Calculated properties

When the polar Pca2₁ phase of ZrO2 with 12.5 cat.% Ga and compensating vacancies on 3.12% of O sites (on a (001) polar-phase template at -2% epitaxial strain, in its own energetically favored orientation, one Zr28Ga4O62 quasirandom configuration) is calculated with r²SCAN+rVV10, the volume/cation is 33.68 Å3 and the σin-plane, mean (+ tensile, − compressive) is -0.5 GPa. We ran r²SCAN+rVV10 on rock salt GaN with Mg on 6.25% of the cation sites and Mo on 2.08% of the cation sites (stress-free, one quasi-random Ga44Mg3MoN48 cell) and found that its volume/cation is 18.83 Å3. We ran r²SCAN+rVV10 on tin-doped wurtzite ZnO (2.08% of the cation sites) with 2.08% compensating cation vacancies (zero external stress, random alloy modelled by one Zn46SnO48 SQS) and found that its volume/cation is 23.53 Å3, its axial ratio c/a is 1.600 and its average internal structural parameter u is 0.3865. We ran r²SCAN+rVV10 on layered hexagonal (held flat) AlN with Sr on 4.17% of the cation sites and Si on 4.17% of the cation sites (stress-free, one quasi-random Al44Sr2Si2N48 cell) and found that its volume/cation is 20.07 Å3 and its axial ratio c/a is 1.266. We ran r²SCAN+rVV10 on zinc blende AlN with C on 2.08% of the anion sites and O on 2.08% of the anion sites (no external stress, supercell composition Al48CN46O) and found that its volume/cation is 20.86 Å3. When GaN in the flat-layer P6_3/mmc-type hexagonal structure (planarity imposed), with Mg on 8.33% and Sn on 8.33% of cation sites (zero external stress, random alloy modelled by one Ga40Mg4Sn4N48 SQS) is calculated with r²SCAN+rVV10, the volume/cation is 22.80 Å3 and the axial ratio c/a is 1.397. When the polar Pca2₁ phase of ZrO2 with 3.12 cat.% Ge and 3.12 cat.% Sn (stress-free, single Zr30GeSnO64 special quasirandom structure, collective polarization reversal through the nonpolar tetragonal intermediate) is calculated with r²SCAN+rVV10, the cell volume per cation at the saddle point is 34.02 Å3 and the calculated electronic band gap (at the transition state) is 4.32 eV. When the polar Pca2₁ phase of HfO2 with 6.25 cat.% Sc and 3.12 cat.% Mo (stress-free, one SQS (Hf29Sc2MoO64), homogeneous switching, polar layers become spacers and spacers become polar) is calculated with r²SCAN+rVV10 (remark: another path to the same state is lower), the cell volume per cation at the saddle point is 35.03 Å3 and the calculated electronic band gap (at the transition state) is 2.56 eV. When AlN in the flat-layer P6_3/mmc-type hexagonal structure (planarity imposed), with Mg on 8.33% and Hf on 8.33% of cation sites (lattice-matched in plane to wurtzite (0001), biaxially strained by -1%, one SQS supercell (Al40Mg4Hf4N48)) is calculated with r²SCAN+rVV10, the volume/cation is 19.33 Å3, the axial ratio c/a is 1.443 and the σin-plane, mean (+ tensile, − compressive) is -36.2 GPa. We ran r²SCAN+rVV10 on the polar Pca2₁ phase of HfO2 with 6.25 cat.% Sr and compensating vacancies on 3.12% of O sites (on a (111) polar-phase template at 0% epitaxial strain, in its own energetically favored orientation, one Hf30Sr2O62 quasirandom configuration) and found that its volume/cation is 33.63 Å3 and its σin-plane, mean (+ tensile, − compressive) is 0.0 GPa. When polar orthorhombic (Pca21) ZrO2 with uncompensated vacancies on 3.12% of the O sites ((111) film at 0% biaxial strain, Zr32O62 cell, uniform polarization reversal with oxygen crossing the cation planes, through Pbcm) is calculated with r²SCAN+rVV10, the cell volume per cation at the saddle point is 33.04 Å3 and the calculated electronic band gap (at the transition state) is 1.91 eV. We ran r²SCAN+rVV10 on polar orthorhombic (Pca21) HfO2 with Ba on 6.25% of the cation sites and compensating vacancies on 3.12% of the O sites ((001) film at 0% biaxial strain, one quasi-random Hf30Ba2O62 cell, lowest unconstrained path found for polarization reversal in 32 formula units) and found that its cell volume per cation at the saddle point is 33.66 Å3 and its calculated electronic band gap (at the transition state) is 4.49 eV.